Within rMS-RPBEl, monoclinic CaB2N3H13 [P21/c] (remark: doubtful: it includes the strain energy of another functional's geometry) is found to have a formation energy of -0.33 eV/atom.
orthorhombic CsRb3Br4F4 [Amm2] was studied in DFT-PBEsol, where its formation energy equals -1.89 eV/atom.
Within MS1, tetragonal Sn5SSe4 [I4/mmm] (remark: doubtful: it includes the strain energy of another functional's geometry) is found to have a formation energy of -0.34 eV/atom.
Within DFT-HSE06, monoclinic Zr3Ti2NbNi9 [Cm] (remark: doubtful: it includes the strain energy of another functional's geometry) is found to have a formation energy of -0.22 eV/atom.